First-principles data

formula	symmetry	functional	heat of formation [eV/atom]
VGa2O4	#74	r2SCAN	-2.14